Calculated properties

## H at the transition state for diffusion into the ferromagnetic Co(0001) surface, H overlayer of 14.7 nm⁻² (7/cell), least-bound adatom between its lowest-energy sites at depth ≤ 2.15 Å and at 2.15–4.3 Å, the rest remaining on the surface
rev-vdW-DF2 results
H height above the topmost atoms of the clean surface: -1.19 Å
shortest H–Co distance: 1.55 Å
nearest-neighbor H–H distance between this atom and the rest of the layer: 2.63 Å
q_Bader(H): -0.23 e
slab magnetic moment change: -2.5 μB

## zinc-blende gallium(III) arsenide (#216), (Cu_Ga + N_As) complex, lowest formation energy configuration for each q
HSE results
lowest eigenvalue of the elastic dipole tensor in charge state -2, with the Fermi level at the VBM (positive for lattice expansion): -15.6 eV
second-largest principal value of the elastic dipole tensor P_ij at q = -2 with the Fermi level at the valence band edge (positive sign for expansion): -15.6 eV
maximum principal elastic dipole, charge -2, E_F − E_VBM = 0 (positive for expansion): -12.9 eV

## amorphous InGaZnO4 of low density (4.75 g/cm³), O atom (neighbours Ga at 1.86 Å (which has 4 O), Zn at 2.04 Å (4 O), Zn at 2.12 Å (4 O), In at 2.34 Å (6 O)), defect-free, quenched sample 8, 1 eV broadening, energy scale calibrated to ZnO's measured peak
LAK with a full core hole on r2SCAN geometries results
remark: such values missed their lab check; a learned potential made the glass
photon energy at which the O K-edge absorption cross section first reaches 0.25 Mb: 531.47 eV
normalized first moment of the O K-edge XAS spectrum over 528–548 eV: 538.53 eV
oxygen K-edge absorption peak energy (1st of 3 peaks): 533.0 eV
hν at the 2nd of 3 O K-edge absorption maxima: 536.7 eV
energy of the 3rd of 3 absorption maxima at the oxygen K edge: 542.6 eV

## bare CoSi2(111), ending in a Si-Co-Si trilayer, surface Si atom (bonded to 3 Co and 3 Si, and to Cl of the adsorbate; 0.1 Å below the adsorbate-free surface's top heavy atom; one of 3 alike) beside reacted SnCl4 (split into Cl2Sn (on Co and Si) and 2 × Cl (on Co and Si)), coverage 0.91 per nm²
r2SCAN ΔSCF on r2SCAN+rVV10 geometries results
remark: its lab check passed, but had no case like this; other products may be lower
Si 2p3/2 BE (vs. E_F, one-point calibration to experiment): 99.68 eV
Si 2p3/2 core-level shift with respect to the substrate line: 0.29 eV
Si 2p3/2 CLS in the initial-state approximation, relative to the substrate peak: 0.31 eV
Si 2p3/2 XPS shift due to final-state effects, measured from the substrate's own peak: -0.02 eV

## Zn2SnO4 (zinc orthostannate) (P4_122), substitutional Re impurity at the Sn site, chemical potentials referenced to the elemental phases
rev-vdW-DF2 with HSE06 band edges results
remark: not checked against measurements
formation energy for E_F in the middle of the band gap: 0.09 eV
energetically most favorable charge state, Fermi level halfway between VBM and CBM: 2 e

## amorphous indium zinc oxide with an atomic In:Zn ratio of 2:1, In atom (bonded to 6 O at 2.09 to 2.30 Å), quenched, defect-free, sample ID 6
r2SCAN with semicore states results
remark: such values missed their lab check, which had only other elements; a learned potential made the glass
¹¹⁵In nuclear quadrupole coupling constant (C_Q): -136 MHz

## amorphous In2O3, O atom (neighbours In at 2.11 Å (which has 5 O), In at 2.15 Å (5 O), In at 2.19 Å (6 O)), defect-free, quenched sample 7, 1 eV broadening, energy scale calibrated to ZnO's measured peak
r2SCAN with a full core hole results
remark: not checked against measurements; a learned potential made the glass
σ_peak (O K-edge absorption, 1st of 2 peaks): 1.04 Mb
O K-edge absorption cross section at the 2nd of 2 peaks: 0.75 Mb

## amorphous phase of In-Ga-Zn-O with 2:1:3 cation stoichiometry, O atom (bonded to 1 In and 2 Zn; to 1 In and 3 Zn without the defect; 3.24 Å from the defect) at an O vacancy (charge 0; the missing O was bonded to 3 In and 1 Zn; nearest metals In at 2.2 Å, In at 2.3 Å, Zn at 2.4 Å, Zn at 3.2 Å and Zn at 3.2 Å)
r²SCAN results
remark: such values missed their lab check; a learned potential made the glass; it may ionize in a larger cell; includes a lasting rearrangement of the glass
C_Q(¹⁷O): -1.97 MHz
electric-field-gradient (EFG) asymmetry η: 0.89

## H at a subsurface interstitial site of the C54-phase TiSi2(131) surface terminated by both Si and Ti, axes a < b < c, the most weakly bound atom of an adsorbed layer of 9.5 H atoms/nm² (7 per cell), with the others left on the surface, most stable site 2.15 to 4.3 Å deep
rev-vdW-DF2 results
largest shift in a host atom's position caused by all hydrogen atoms in the cell: 0.33 Å
elastic energy stored in the cell's host lattice by all its hydrogen atoms: 0.84 eV

## dimerized Si(100) slab (2×1 reconstruction, one terminal H per dimer atom), band of the C-H stretch of CH bonded to two C (4 modes per cell) at the reacting site after the step Si-H* + CoCp2 → Si-C5H5* + CoH(C5H5), cell covering 1.2 square nanometres
rev-vdW-DF2 results
remark: not checked against measurements; the product may have lower forms
infrared intensity per cell for polarization perpendicular to the surface: 1.3 km/mol

## bare (111)-oriented platinum surface, ordered monolayer of the alkyne C14H26 (R-C≡CH → RCC* + ½ H2, R = dodecyl), 1-molecule cell, 5 molecules/nm²
BEEF-vdW on rev-vdW-DF2 geometries results
remark: not checked against measurements
monolayer formation energy per molecule from the uncoated substrate and the vapor (negative values favorable): -1.19 eV
work function of the surface without the monolayer: 5.92 eV

## (-111)-oriented monoclinic HfO2 after surface hydroxylation (2.3 × 10¹⁴ terminal and 2.3 × 10¹⁴ bridging OH groups/cm²), O atom (in C8H10O2Ru; bonded to C) of the adsorbed product of the step Ru(dmbd)(CO)3 → Ru(dmbd)(CO)2* + CO (dmbd = 2,3-dimethylbutadiene), at a coverage of 0.76/nm²
r2SCAN ΔSCF on r2SCAN+rVV10 geometries results
remark: its lab check passed, but had no case like this; the product may have lower forms
BE(O 1s) relative to E_vac of the surface prior to adsorption (single-line experimental calibration): 538.16 eV
O 1s core-level shift with respect to the substrate line: 2.96 eV
O 1s CLS in the initial-state approximation, relative to the substrate peak: 2.13 eV
O 1s XPS shift due to final-state effects, measured from the substrate's own peak: 0.83 eV

## amorphous gallium zinc oxide with an atomic Ga:Zn ratio of 1:1, O atom (neighbours Ga at 1.92 Å (which has 4 O), Zn at 2.00 Å (4 O), Zn at 2.01 Å (4 O), Zn at 2.15 Å (4 O); 3.04 Å from the defect) at an O vacancy (charge 0; the missing O was bonded to 2 Ga and 1 Zn; nearest metals Ga at 1.7 Å, Zn at 1.9 Å, Ga at 2.9 Å, Ga at 3.0 Å and Ga at 3.6 Å)
LAK with a full core hole on r2SCAN geometries results
remark: such values missed their lab check; a learned potential made the glass; includes a lasting rearrangement of the glass
O K-edge onset energy relative to that of the same atom in the defect-free cell: 0.86 eV
O K-edge XAS centroid shift vs. the same atom in the defect-free structure: -0.01 eV

## tetragonal STO, (F_O + Mg_Ti) complex, charge -1, on the O site with 2 Ti at 1.96 Å and 4 Sr at 2.76 Å, atom: Mg with 5 O at 1.99 to 2.02 Å and 1 F at 2.00 Å, part of the defect
PBEsol ΔSCF on r2SCAN geometries results
remark: such values missed their lab check, which had only other elements; the frozen core may make Mg's shifts 10 to 20% too large
Mg 2p XPS chemical shift vs. Mg on the Ti site (q = -2): 0.23 eV

## amorphous Ga2O3 network, one triplet O2 molecule, deepest energy well in a single cell, centered 0.79 Å from the closest atom of the undisturbed matrix, with a closest O–O contact of 2.45 Å
rev-vdW-DF2 on r2SCAN+rVV10 geometries results
remark: not checked against measurements; a learned potential made the glass; bonds of the glass change; the search can miss sites where the gas takes an electron or reacts
incorporation energy E_inc (free-gas reference, negative means bound): 0.87 eV

## ruthenium aluminide (#221), substitutional O (O_Al) in the off-centre configuration
RPBE results
remark: not checked against measurements; a lower pair with a displaced host atom isn't counted; only metastable, as the same atoms are lower as a pair; it's magnetic in only some functionals
E_f − E_f,min for O sites, Al-rich limit bounded by zero native defect formation energy: 2.53 eV